Computed values

[r2SCAN+D3(BJ)] Ga3AlBAs5 (Imm2, #44): computed bandgap energy = 0.85 eV
[HSE06] Ni2GeO4 (Fd-3m), Al substituting for Ni, 1 in 8 (remark: doubtful: the moment doesn't fit the electron count, so bands are partly filled on this k-mesh): computed max. energy gap near EF = 3.398 eV, computed energy separation between the highest filled and lowest empty states = 0.000 eV, total spin magnetic moment of the cell = 13.25 Bohr magnetons, highest spin moment of any atom = 1.691 Bohr magnetons
[MACE-MPA-0 (machine-learned potential)] TlAuI6 (C2/m): lowest zone-center optical phonon frequency (negative if imaginary) = 11.96 cm-1
[r2SCAN] layered LiMoO2 (R-3m): computed bandgap energy = 0.00 eV
[PBEsol] TiV2Si6 (C222), (001) surface, 6.4 Å film: net magnetic moment μ = 0.25 μB per atom
[TM] stannite Cu2HgSnSe4 (I-42m, #121), Rh_Cu, 1 out of 8 (remark: doubtful: it includes the strain energy of another functional's geometry): substitution energy = 1.35 eV
[r2SCAN] TaTiCo6 (Pmm2, #25) (remark: doubtful): lattice parameter a = 4.172 angstrom, lattice parameter b = 4.939 angstrom, length of lattice vector c = 4.685 angstrom, theoretical density = 10.02 g/cm³, mean nearest-neighbor separation = 2.424 angstrom, average distance d_avg from Co to the 12 nearest atoms = 2.576 angstrom
[optB86b-vdW] Y2TiPd9 (P4/mmm, #123): electronic density of states near the Fermi level (within about 0.4 eV) = 0.515 states/eV per atom
[r2SCAN] ZrFeNiSi2 (I-4m2, #119), neutral v_Fe, supercell of 25 atoms: electronic density of states near the Fermi level (within about 0.4 eV) = 0.494 states/eV per atom
[PBEsol] SrPt3P (C2/m, #12), neutral Pt_i, 30-atom cell, chemical potentials of the pure elements: E_f = 1.16 eV
[PET-OMat-S (machine-learned potential)] V3Se4 (C2/m, #12), (110) surface, 9.6-Å-thick slab (remark: not the ground state): surface formation energy = 0.65 J m⁻²
[PBEsol] Sc5PSe4 (I4/m), (100) surface, 4.3 Å film: workfunction = 3.19 eV
[HSE06] GdTaO4 (P2/c), Bi substituting for Ta, 1 in 4: computed max. energy gap near EF = 3.984 eV, computed energy separation between the highest filled and lowest empty states = 3.984 eV, total spin magnetic moment of the cell = 28 Bohr magnetons, highest spin moment of any atom = 6.941 Bohr magnetons
[r2SCAN+SOC] Rh4Pt (I4/m), (101) surface, 9.7 Å film (remark: doubtful: it includes the strain energy of another functional's geometry): surface formation energy = 2.54 J m⁻²
[PBEsol] ordered PbS0.25Se0.75 (P4/mmm, #123), As_Se (site 2 of 2), 1 out of 12: substitution energy = 1.54 eV
[r2SCAN] Nb4FeP (P4/mcc), Mo substituting for Nb, 1 in 16: electronic density of states near the Fermi level (within about 0.4 eV) = 0.870 states/eV per atom